Q: What does PET-MAD-S 1.6 (machine-learned potential) give for the lanthanum iridium arsenide LaIrAs in I4_1md ((100) biaxial strain, ε = +2%)?
A: The lowest optical phonon at the zone centre (negative if imaginary) is 30.84 cm⁻¹.

Q: What does SevenNet-0 (machine-learned potential) give for Pb2Cd4Se5Te in P3m1 (P = 0.5 GPa) (remark: without LO-TO splitting)?
A: The highest zone-center phonon frequency is 176 cm⁻¹.

Task: estimate the PET-OMAD-S (machine-learned potential) result for TiNbC in R3m.
Answer: elastic constant C44 28.28 GPa and Poisson's ratio (Hill average) 0.358

Task: estimate the DFT-PBEsol result for AlKPH in P6_3mc.
Answer: lowest optical phonon at the zone centre (negative if imaginary) 80.26 cm⁻¹, mean electronic relative permittivity 5.497, long-wavelength refractive index (mean over directions) 2.345 and birefringence (extraordinary less ordinary index) -0.417

Q: What does SOGGA give for CaCu5 in F-43m?
A: The volume is 13.9 Å³ per atom.

Q: What does MACE-MPA-0 (machine-learned potential) give for Sc2AgGa3 in P3m1 (on the lattice of Sc2CuGa3) (remark: without LO-TO splitting)?
A: The highest zone-center phonon frequency is 254 cm⁻¹.

Task: estimate the hybrid DFT (HSE06) result for intermetallic Zr3Sc3Ru2Pt4 in I4/mmm.
Answer: volume 17.7 Å³ per atom

Q: What does PET-MAD-S 1.6 (machine-learned potential) give for SrCa5Ga4As8 in C2?
A: The formation energy is -1.02 eV per atom.

Task: estimate the DFT-PBEsol result for intermetallic Ru3Al5 in P2/m.
Answer: volume 15.1 Å³ per atom

Task: estimate the hybrid DFT (HSE06) result for intermetallic MgZr2Rh in P4mm (under uniaxial strain of +0.5% in the [110] direction).
Answer: volume 19.6 Å³ per atom

Q: What does DFT (r2SCAN) give for copper zinc silicon selenide (Cu2ZnSiSe4) in I-42m?
A: The formation energy is -0.49 eV per atom.

Task: estimate the SevenNet-l3i5 (machine-learned potential) result for the magnesium lead tin selenide MgPbSn4Se6 in P2/m.
Answer: shear modulus (Hill average) 21.70 GPa, Young's modulus (Hill average) 56.76 GPa, Poisson's ratio (Hill average) 0.308, longitudinal speed of sound in a polycrystal 3.608 km/s, transverse speed of sound in a polycrystal 1.902 km/s and elastic Debye temperature 210.5 K

Q: What does DFT-PBEsol give for VRuPtAu in Pmmm (remark: without LO-TO splitting)?
A: The highest zone-center phonon frequency is 225 cm⁻¹.

Task: estimate the DFT (r2SCAN) result for YNiAuZn in R3m (+1.5% biaxial strain in the (0001) plane) (remark: without LO-TO splitting).
Answer: highest zone-center phonon frequency 201 cm⁻¹

Q: What does DFT (r2SCAN) give for KLiBe2As2 in P-3m1?
A: The volume is 18.8 Å³ per atom.

Q: What does PET-MAD-S 1.6 (machine-learned potential) give for Ru2SiP in P4/mmm?
A: The shear modulus (Hill average) is 129.4 GPa, the Young's modulus (Hill average) is 330.8 GPa, the elastic constant C11 is 451.1 GPa, the elastic constant C12 is 146.7 GPa, the elastic constant C13 is 149.4 GPa and the elastic constant C33 is 445.1 GPa.

Q: What does HISS give for Nb2ZrSe4Te2 in P3m1?
A: The density of states within about 0.2 eV of the Fermi level is 0.491 states/eV per atom.

Q: What does optB86b-vdW give for AlB2PAs2 in Imm2 (remark: doubtful: it includes the strain energy of another functional's geometry)?
A: The formation energy is -0.15 eV per atom.

Task: estimate the PET-MAD-S 1.6 (machine-learned potential) result for intermetallic Y2La4Pd3Pt3 in I4/mmm.
Answer: volume 23.0 Å³ per atom

Q: What does PET-MAD-S 1.6 (machine-learned potential) give for Y2Ru2Zn in Immm (+1.2% shear strain between [010] and [100])?
A: The lowest optical phonon at the zone centre (negative if imaginary) is 86.44 cm⁻¹.

Task: estimate the DFT (r2SCAN) result for intermetallic WNb2Mo3 in P4/mmm.
Answer: resistivity times mean free path, ρλ (along c) 9.172 10⁻¹⁶ Ω m²

Task: estimate the DFT (r2SCAN) result for the manganese zinc gallium germanide Mn2ZnGaGe2 in Cmcm.
Answer: volume 15.0 Å³ per atom

Q: What does HSE06+BSE give for CdCaH2O2F2 in Pm?
A: The binding energy of the lowest direct exciton is 1.138 eV, the energy of the lowest bright exciton is 3.920 eV and the refractive index at 589 nm with excitons is 1.670.

Task: estimate the hybrid DFT (HSE06) result for intermetallic HfTiNi3W in R3m.
Answer: bulk modulus 198 GPa

Task: estimate the MACE-MPA-0 (machine-learned potential) result for titanium orthosilicate (TiSiO4) in F-43m (remark: without LO-TO splitting).
Answer: highest zone-center phonon frequency 1008 cm⁻¹

Task: estimate the DFT (r2SCAN) result for Nb4MoSi in Cmmm.
Answer: mean distance from Mo to its 14 nearest neighbours 2.939 Å

Q: What does DFT (r2SCAN) give for the tin germanide SnGe3 in P-4m2 ((001) biaxial strain, ε = +0.5%)?
A: The lattice constant a is 4.190 Å, the lattice constant c is 5.904 Å, the density is 5.392 g/cm³, the mean distance to the nearest neighbour is 2.535 Å, the shortest distance from Sn to its first shell of neighbours is 2.623 Å and the longest distance from Sn to its first shell of neighbours is 2.623 Å.

Task: estimate the hybrid DFT (HSE06) result for the lead cadmium tin sulfide Pb2CdSn2S5 in R-3m.
Answer: calculated smallest direct gap 0.652 eV

Task: estimate the DFT-PBEsol result for the copper cadmium zinc oxide CuCdZnO3 in P-3m1.
Answer: formation energy -0.88 eV per atom

Q: What does DFT (LDA) give for Zn4Se2STe in Pm?
A: The bulk modulus is 26 GPa.

Q: What does HISS+SOC give for ZnAu2Al in P63/mmc?
A: The volume is 16.9 Å³ per atom.

Task: estimate the PET-OMAD-S (machine-learned potential) result for the copper mercury lead telluride Cu2HgPbTe4 in I-42m.
Answer: formation energy -0.05 eV per atom